Computed values

Au2BiSr2 (space group P4/mbm, #127) / PET-MAD-S 1.6 (machine-learned potential) / formation energy per atom -0.84 eV/atom
MgPtPdGe (space group F-43m) / DFT (r2SCAN) / formation energy per atom -0.57 eV/atom
AgF4Li3Pb4Te4 (space group I-42m, #121) / DFT (r2SCAN) / formation energy per atom -1.41 eV/atom
Mg2Au3Cu (space group Cmmm) / DFT (r2SCAN) / formation energy per atom -0.44 eV/atom
Cu4S6SiSn (space group Cm, #8) / DFT (r2SCAN) / formation energy per atom -0.50 eV/atom
Mo2MnV2Co (space group C2/m) / DFT (r2SCAN) (remark: doubtful: the reference from which the result counts may be unsound) / formation energy per atom 0.06 eV/atom
Cu2MgSe4Sn (space group P-42m, #111) / vdW-DF-C09 / formation energy per atom -0.43 eV/atom
Ag2AuLa6 (space group P-3m1, #164) / hybrid DFT (HSE06) (remark: doubtful: it includes the strain energy of another functional's geometry) / formation energy per atom -0.24 eV/atom